Simulation summary

- a Si dangling bond (backed by three Si) near the interface of SiO2 on Si(001) (model 3), 0.8 Å into the Si from interface 2, total charge -1, reaction: Si-H + H in a bond of the channel → bare Si + H2: HISS (remark: one path at one site in one model; the bonds that change differ from those named; the reactants have a lower arrangement; the products have a lower arrangement; the same calculation in HSE06 missed its lab check) reaction energy (final less initial state) 0.46 eV
- AlN, C_{N} defect, with the pure elements as reservoirs: r²SCAN with HSE06 band edges (remark: not checked against measurements) formation energy with Fermi level in mid gap 4.16 eV, most stable charge with Fermi level in mid gap -1 e
- La2InSi2 (space group No. 55), r2SCAN structure, axes c < a < b: r²SCAN product ρλ of resistivity and mean free path (constant mean free path, along a) 66.3 ×10⁻¹⁶ Ω m², product ρλ of resistivity and mean free path (constant mean free path, along b) 47.4 ×10⁻¹⁶ Ω m², product ρλ of resistivity and mean free path (constant mean free path, along c) 18.1 ×10⁻¹⁶ Ω m², product ρλ of resistivity and mean free path (constant mean free path, from the conductivity's mean over directions) 32.8 ×10⁻¹⁶ Ω m²
- two-atom system of uncharged F and Fe in free space, lowest electronic state found, relative to the separate atoms: scalar-relativistic LDA (remark: not checked against measurements) interaction energy (0.9 Å apart) 44.88 eV, interaction energy (1 Å apart) 24.94 eV, interaction energy (1.1 Å apart) 12.17 eV, interaction energy (1.2 Å apart) 3.853 eV, interaction energy (1.3 Å apart) -1.042 eV, interaction energy (1.4 Å apart) -3.771 eV
- gas-phase electron-impact dissociative ionization MgBr(OH) + e⁻ → Br⁺ + Mg(OH) + 2e⁻: B2GP-PLYP-D3(BJ)//ωB97X-D3(BJ) (remark: not checked against measurements) thermochemical threshold energy at 0 K 15.80 eV
- bare RuAl(110), surface Ru atom (bonded to 6 Al and 4 Ru, and to C and O of the adsorbate; 0.1 Å above the adsorbate-free surface's top heavy atom; one of 3 alike) beside intact adsorbed tricarbonyl(2,3-dimethylbutadiene)ruthenium, coverage 1.00 per nm²: r²SCAN ΔSCF on r²SCAN+rVV10 geometries (remark: its lab check passed, but had no case like this; its calibration, in a metal, may not carry over; at best metastable, as a reacted form is lower) core-level Ru 3d5/2 binding energy (from the Fermi level, calibrated to one measured line) 278.94 eV
- ZB AlN containing 25% magnesium and 25% hafnium (cation basis), stress-free, one quasi-random Al24Mg12Hf12N48 cell: r²SCAN+rVV10 volume per cation site 24.14 Å³
- gas-phase ion-pair formation e⁻ + GeHMe2Cl → GeHMeCl⁺ + CH3⁻ + e⁻: PBE0-D3(BJ)//ωB97X-D3(BJ) (remark: not checked against measurements) thermochemical threshold energy at 0 K 10.80 eV
- Mo in place of one Si atom 2.5 Å below the Si-terminated tetragonal MoSi2(112) surface: r²SCAN+rVV10 on rescaled rev-vdW-DF2 geometries (remark: the same calculation in rev-vdW-DF2 missed its lab check on pure metals) substitution energy (Mo taken from solid Mo, Si returned to solid Si) 2.08 eV, segregation energy (from the like site 4.4 Å deep, negative if this site is favored) -0.38 eV
- wurtzite ZnO with La on 12.5% of the cation sites and compensating vacancies on 6.25% of the cation sites, stress-free, one quasi-random Zn39La6O48 cell: GGA-PBEsol (remark: not checked against measurements) lattice constant a 3.291 Å, lattice constant c 5.273 Å
- BN (space group No. 216), As_{i} defect: r²SCAN with HSE06 band edges (remark: a lower state may be missing; the guest may have taken a host atom's site) highest stable charge 3 e, lowest stable charge -1 e
- two-atom system of uncharged Ni and Ta in free space, lowest electronic state found: scalar-relativistic r²SCAN highest occupied orbital energy (0.8 Å apart) -4.66 eV, highest occupied orbital energy (0.9 Å apart) -4.50 eV, highest occupied orbital energy (1 Å apart) -4.40 eV, highest occupied orbital energy (1.1 Å apart) -4.28 eV, highest occupied orbital energy (1.2 Å apart) -4.11 eV, highest occupied orbital energy (1.3 Å apart) -3.87 eV
- the gas-phase dissociation NiCl2(OMe2) → NiCl(OMe2) + Cl: PBE0-D3(BJ)//ωB97X-D3(BJ) (remark: not checked against measurements) bond dissociation energy at 0 K 3.40 eV
- Au2TiAl (space group No. 225), r2SCAN structure: r²SCAN + Boltzmann transport with a constant mean free path (remark: this method missed its lab check; the lattice has imaginary phonons at 295 K in one or more functionals) ordinary weak-field Hall coefficient at 295 K (negative if electron-like) -3.85 ×10⁻¹⁰ m³/C
- biaxially strained Cl-covered Si(001)-(2×1), ε = +3.0%, reaction SiH4(g) + Cl* → H* + SiH3Cl(g) (exchange with a surface group; the two bonds swap partners) at a surface Si atom, 2.51 nm² cell: transition-state theory on ωB97M-V//r²SCAN+rVV10 with a CCSD(T) cluster correction (remark: not checked against measurements) log10 of the rate of crossing the barrier in s⁻¹ (from the gas at 1 Torr, per free site, 400 °C) -8.4, log10 of the rate of crossing the barrier in s⁻¹ (from the gas at 1 Torr, per free site, 600 °C) -5.7, log10 of the rate of crossing the barrier in s⁻¹ (from the gas at 1 Torr, per free site, 800 °C) -4.0, log10 of the rate of crossing the barrier in s⁻¹ (from the gas at 1 Torr, per free site, 1000 °C) -2.8
- gaseous Hf(OEt)4, name: tetraethoxohafnium: ωB97M-V//ωB97X-D3(BJ) (remark: not checked against measurements) vertical ionization energy 9.46 eV, adiabatic ionization energy 8.82 eV
- two-atom system of uncharged Co and Se in free space, lowest electronic state found, spin-unrestricted: scalar-relativistic r²SCAN expectation value of S² (1.2 Å apart) 3.76, expectation value of S² (1.3 Å apart) 0.76, expectation value of S² (1.4 Å apart) 3.77, expectation value of S² (1.5 Å apart) 3.77, expectation value of S² (1.6 Å apart) 3.77, expectation value of S² (1.8 Å apart) 3.77
- amorphous Al2O3 with 7.2 OH groups/nm², Si atom (bonded to H and 3 N) of intact adsorbed SiH(NMe2)3, coverage 0.90 per nm²: PBEsol ΔSCF on r²SCAN+rVV10 geometries (remark: not checked against measurements; one small patch, and a learned potential made the glass; the surface is metastable, as it has a lower form) core-level Si 2p3/2 binding-energy shift (relative to Si bonded to H and 3 N in gaseous SiH(NMe2)3) 0.82 eV
- alpha-cristobalite SiO2(101) with 4.9 surface OCH3 sites/nm², reaction aniline → C6H6N(CH3)* + H* (in which the surface's O-C bond parts, with what it took from the surface in brackets), 1.63 nm² cell: rev-vdW-DF2//r²SCAN+rVV10 (remark: not checked against measurements; a product has no bond to the surface, and might desorb) reaction energy (from the separated reactants to the adsorbed products) -0.97 eV
- surface species SiCl3N(C(CH3)(NCH3))(CH3) on mixed-terminated (Ni/Si) NiSi(111): rev-vdW-DF2 (remark: this method missed its lab check; a lower, chelated state may have been missed) adsorption energy (negative if bound) -1.23 eV, formation energy (against CH4(g), NH3(g), SiH4(g), HCl(g) and H2(g)) 0.23 eV
- LaMgAg (space group P-62m), r2SCAN structure: LAK + Boltzmann transport with a constant mean free path (remark: the same calculation in r2SCAN missed its lab check) ordinary weak-field Hall coefficient at 295 K (negative if electron-like) (field along a) 0.068 ×10⁻¹⁰ m³/C, ordinary weak-field Hall coefficient at 295 K (negative if electron-like) (field along c) 5.38 ×10⁻¹⁰ m³/C, ordinary weak-field Hall coefficient at 295 K (negative if electron-like) (averaged over directions) 1.84 ×10⁻¹⁰ m³/C
- a free-standing (110) film of 6 cation layers cut from polar orthorhombic (Pca21) ZrO2, polar axis c, bare: r²SCAN+rVV10 (remark: not checked against measurements; the k-mesh can miss a band edge) ionisation energy (mean of both faces) 5.86 eV, electron affinity (mean of both faces) 1.85 eV, theoretical band gap (counting any surface states) 4.00 eV
- gas-phase encounter complex of MoOF4 and Si(NH2)(OSiH3)3 leading to MoO(NH2)F3 and SiF(OSiH3)3, singlet; second reactant: a molecular model of an amino group on oxide; surface modeled: silicon oxynitride: PBE0-D3(BJ)//ωB97X-D3(BJ) (remark: not checked against measurements) enthalpy at 298 K relative to the separated reactants -85.4 kJ/mol
- two-atom system of uncharged Cd and W in free space, lowest electronic state found, relative to the separate atoms: scalar-relativistic ωB97M-V (remark: not checked against measurements; lacks spin-orbit coupling, which matters here) interaction energy (1.1 Å apart) 168.1 eV, interaction energy (1.2 Å apart) 109.7 eV, interaction energy (1.3 Å apart) 72.66 eV, interaction energy (1.4 Å apart) 48.86 eV, interaction energy (1.5 Å apart) 33.25 eV, interaction energy (1.6 Å apart) 22.60 eV